Formula, Symmetry, Case, Theory, Remark, Result
YIrO4, P21/c, "(10-1) surface, ending in 2 O over O", r²SCAN, -, vertical relaxation of surface oxygen (negative towards the centre of the slab) -0.01 angstrom
monoclinic Sr3Pd2Sb4(100) surface, "C2/m, #12", "outermost layer a half layer of Sr, subsurface Sb", r2SCAN+rVV10, -, E_surf 0.88 J/m²
orthorhombic K2LiInAs2, "Cmce, #64", "oxygen incorporated on the arsenic sublattice (OAs), site 8f at 0 0.1 0.23", r2SCAN+rVV10 with HSE06 band edges, further charges may be stable, "ZPL energy for hole capture by the -1 charge state 1.17 eV; relaxation energy E_rel (hole capture, initial charge -1) 0.41 eV; average phonon energy for hole capture in charge state -1 23 meV; S (Huang–Rhys, lower bound) for h⁺ capture at q = -1 18.0; ΔEb (classical, nonradiative hole capture, q = -1) 0.35 eV; luminescence peak if a centre of charge -1 captures a hole radiatively 0.76 eV"
monoclinic W2NiP3(001) surface, "C2/m, #12", "outermost layer a half layer of P, subsurface W", r²SCAN, -, workfunction 5.20 eV
hexagonal LaCuO2(10-10) surface, "P6_3/mmc, #194", "outermost layer CuO2, subsurface 2 La", r²SCAN, -, E_surf 0.67 J/m²
Sr2SnO4, Cmce, interstitial O, r2SCAN with HSE06 band edges, further charges may be stable, unpaired electron count at charge +1 1; unpaired electron count at charge 0 0.00; unpaired electron count at charge -2 0.00
rhombohedral CrGeTe3, "R-3, #148", "single Cr ↔ Ge site swap, charge: 0", r2SCAN+rVV10, -, E_f (close antisite pair) 1.95 eV
rhombohedral HfZr3Ru4(0001) surface, "R-3m, #166", "outermost layer Ru, subsurface Zr, Ru and Hf", r²SCAN, -, workfunction 4.00 eV
monoclinic KAgHfTe2Se, "P2_1/m, #11", "nitrogen incorporated on the selenium sublattice (NSe), in the growth that favours it most", r2SCAN+rVV10 with HSE06 band edges, -, E_form (EF at midgap) 0.58 eV
monoclinic Nd2Ta2O7Cl2(010) surface, "C2/m, #12", "outermost layer Nd2Ta2O7Cl2, subsurface Nd2Ta2O7Cl2, from the bulk band edges", r²SCAN, 4f levels left out, VBM depth below vacuum 6.64 eV
Ba7In2Se6F8, C2/m, "(010) surface, ending in Ba7In2Se6F8 over Ba7In2Se6F8, from the bulk band edges", HSE, -, EA 2.54 eV
Si, -, "Ti migration by the interstitial mechanism, diamond-cubic, charge 0, unpaired electrons: 2", HSE, -, migration energy barrier for 3D percolation 1.80 eV